Calculated properties

Within vdW-DF2, HfF4 adsorbed on bare RuO2(110) (coverage 0.85 per nm², intact) is found to have a shortest adsorbate–surface Hf–O distance of 2.30 Å.

HfCl4 on the α-cristobalite SiO2(101) facet with 4.9 NH2 moieties per nm² (molecular adsorbate, areal density 0.61 nm⁻²) was studied in r²SCAN+rVV10 (remark: the surface is metastable, as it has a lower form), where its shortest adsorbate–surface Hf–O distance equals 2.58 Å, its shortest adsorbate–surface Hf–N distance equals 2.34 Å, its minimum H-bond length, surface N-H···Cl (H···acceptor distance) equals 2.58 Å and its largest Δd(Hf-Cl) on adsorption equals 0.096 Å.